DFT results

PBEsol run on MnBaCs2Br6 in P-3m1 finished: highest spin moment of any atom = 4.480 Bohr magnetons
r2SCAN run on Ga2MoVSc2 in P-4m2 (remark: doubtful) finished: highest spin moment of any atom = 0.243 Bohr magnetons
HSE06 run on MnCaSe2 in R-3m (remark: not the ground state) finished: highest spin moment of any atom = 4.669 Bohr magnetons
revPBE0 run on SrVF6 in R-3m finished: highest spin moment of any atom = 0.842 Bohr magnetons
HSE06 run on CdMnIn2F6 in Fm-3m (remark: not the ground state) finished: highest spin moment of any atom = 4.457 Bohr magnetons
HSE06 run on Cr2La2O3Se2 in I4/mmm, constrained to the La2Cr2O3S2 lattice finished: highest spin moment of any atom = 3.267 Bohr magnetons
rVV10 run on CoC2N2SeS in Cm finished: highest spin moment of any atom = 0.778 Bohr magnetons
HSE06 run on FeLa2LiO6 in R-3 (remark: not the ground state) finished: highest spin moment of any atom = 2.713 Bohr magnetons
HSE06 run on Ga2NiS4 in C2/m, -1.5% uniaxial deformation along [010] finished: highest spin moment of any atom = 1.553 Bohr magnetons
revM11 run on PtCoF6 in R-3, +1.6% biaxial strain parallel to (10-10) finished: highest spin moment of any atom = 2.805 Bohr magnetons
HSE06 run on CdMnCr4Se8 in F-43m finished: highest spin moment of any atom = 4.528 Bohr magnetons
DD-PBE0 run on ZrMnCu2S4 in Fmm2 finished: highest spin moment of any atom = 4.095 Bohr magnetons
MS0 run on Zr2Pr2O5S2 in I4/mmm finished: highest spin moment of any atom = 1.890 Bohr magnetons
r2SCAN+rVV10 run on FeCaOS in P21, +2.4% equibiaxial strain in (100), other strain components zero finished: highest spin moment of any atom = 3.243 Bohr magnetons
HISS run on MoVS2Se2 in P-6m2 finished: highest spin moment of any atom = 1.203 Bohr magnetons
LDA run on Ag2MnSiS3Se in Cm finished: highest spin moment of any atom = 4.010 Bohr magnetons